Simulation summary

Crystal & Symmetry & System & Theory & Remark & Result \\
\hline
1T-HfTe$_2$ & - & +2.4% shear strain between [11-20] and [0001] & SCAN+rVV10 & - & theoretical band gap 0.00 eV \\
GeSe2 & I-42d & +0.8% biaxial strain in the (001) plane & LAK & - & volume 29.5 Å³ per atom \\
Ti$_2$WMoCo$_8$ & P3m1 & - & DFT-r2SCAN & doubtful & volume 12.3 Å³ per atom \\
Au$_2$ZnIn$_3$ & Pn$\bar{3}$m & - & HSE12s & - & density of states within about 0.4 eV of the Fermi level 0.315 states/eV per atom \\
Nb$_3$Co$_4$Al & P4/mmm & - & PBEsol+DMFT & - & largest lasting moment of a d shell in the paramagnet 0.202 μB; largest instantaneous moment of a d shell 1.741 μB; mass enhancement of the quasiparticles 1.391 \\
Li3MoO3F3 & R3 & - & DFT-r2SCAN & - & theoretical band gap 4.43 eV \\
N-Nb$_2$O$_5$ & - & +3% biaxial strain in the (100) plane, other dimensions held & DFT-HSE06 & - & mean distance to the nearest neighbour 1.857 Å; shortest distance from Nb to its first shell of neighbours 1.718 Å; longest distance from Nb to its first shell of neighbours 2.559 Å \\
Pb$_3$SnO & Pm$\bar{3}$m & - & DFT-r2SCAN & - & density 9.763 g/cm³; mean distance to the nearest neighbour 2.733 Å; lattice constant a 5.048 Å; mean distance from the Sn site to its 12 nearest neighbours 3.570 Å \\